Crystal & Space group & Method & Plasma frequency [eV] & Rms Fermi velocity [×10⁵ m/s] & Resistivity times mean free path [×10⁻¹⁶ Ω m²] & Lowest plasma frequency [eV] & Highest plasma frequency [eV] & Resistivity times mean free path along best axis [×10⁻¹⁶ Ω m²] \\
\hline
copper germanide Cu$_{8}$Ge$_{3}$ & #12 & DFT (r2SCAN) & 6.43 & 8.04 & 10.4 & 5.54 & 6.97 & 8.85 \\
Hf$_{2}$Au$_{2}$In intermetallic & #136 & DFT (r2SCAN) & 2.44 & 3.54 & 32.5 & 1.72 & 2.73 & 27.3 \\
FePd$_{4}$Cu$_{3}$ intermetallic & #123 & DFT (r2SCAN) & 5.02 & 6.91 & 16.1 & 4.69 & 5.18 & 14.5 \\
Ba$_{2}$Se$_{5}$SnTe & #36 & r²SCAN+rVV10 & 2.78 & 8.72 & 56.2 & 0.26 & 4.79 & 19.0 \\
AsSe$_{2}$TeY$_{4}$ & #10 & r²SCAN+rVV10 & 3.93 & 6.27 & 21.2 & 3.24 & 4.25 & 18.4 \\
palladium tin antimonide Pd$_{12}$SnSb$_{3}$ & #123 & DFT (r2SCAN) & 3.75 & 3.71 & 14.4 & 3.29 & 3.96 & 12.6 \\
Sc$_{2}$MgZn$_{5}$ intermetallic & #38 & DFT (r2SCAN) & 4.60 & 5.48 & 13.8 & 4.05 & 5.27 & 10.4 \\
silver indium chloride Ag$_{6}$InCl$_{12}$ & #148 & r²SCAN+rVV10 & 1.28 & 2.18 & 67.9 & 0.14 & 1.56 & 45.5 \\
Pd$_{5}$Pt$_{2}$Zn$_{2}$ intermetallic & #9 & DFT (r2SCAN) & 2.16 & 1.61 & 20.3 & 1.81 & 2.41 & 17.3 \\
YZr$_{2}$ intermetallic & #63 & DFT (r2SCAN) & 2.88 & 2.68 & 17.9 & 2.52 & 3.15 & 15.2 \\
Sr$_{5}$Au$_{6}$ intermetallic & #65 & DFT (r2SCAN) & 3.62 & 6.03 & 24.9 & 2.80 & 4.47 & 16.8 \\
barium magnesium ruthenium germanide BaMgRu$_{2}$Ge$_{2}$ & #99 & DFT (r2SCAN) & 2.10 & 2.56 & 34.7 & 1.85 & 2.21 & 34.5 \\